Simulation summary

## interlayer of oxygen (8.2 atoms/nm²) sandwiched between Si-terminated (111) surfaces of fluorite-structure CoSi2, written bottom/top, close-packed rows ∥, the two leads aligned with each other
r²SCAN results
remark: this method missed its lab check; an idealized interface; the parted faces rebuild; a lower structure may exist
work of separation (at the weakest cut): 1.66 J/m²

## amorphous SiO2 surface bearing 4.1 OH groups per nm², reaction O-H* + Ru(EtCp)(NC4H4) → O-Ru(EtCp)* + pyrrole (Ru(EtCp)(NC4H4) = (ethylcyclopentadienyl)(pyrrolyl)ruthenium) at a full inhibitor layer of acetic acid (bound by AcOH + OH* → C2H3O2* + H2O; 3.4 per nm²), A = 1.45 nm², P = 10 Pa
transition-state theory on optB88-vdW//r²SCAN+rVV10 results
remark: not checked against measurements; from a constrained structure, not a true saddle; one patch of a glass that a learned potential made; the slab has a lower form; with estimated vibrations
Arrhenius activation energy of the reaction from the adsorbed state (250 °C): 2.24 eV
log10 of the rate constant of the reaction from the adsorbed state in s⁻¹ (250 °C): -9.8
log10 of the reverse rate constant in s⁻¹ (250 °C): 1.3
log10 of the reaction probability per collision (250 °C): -19.4

## bare NiAl(110) surface, surface Al atom (bonded to 6 Ni and 2 Al, and to F of the adsorbate; 0.1 Å above the adsorbate-free surface's top heavy atom) beside reacted hexafluorobutadiene (split into 2 × F (on Al) and C4F4 (on Al and Ni)), coverage 1.08 × 10¹⁴ cm⁻²
RPBE ΔSCF on r²SCAN+rVV10 geometries results
remark: its lab check passed, but had no case like this; other products may be lower
core-level Al 2p3/2 binding-energy shift (relative to the substrate's own line): 0.40 eV

## Hf-doped β-Ga2O3 (C2/m, 1.67% of Ga sites substituted, 6.3×10²⁰ cm⁻³), periodic neutral impurity centers, 6 O in the first coordination shell, pristine r2SCAN lattice vectors, non-SOC calculation
TASK on r²SCAN geometries results
remark: not checked against measurements
number of free electrons per dopant: 1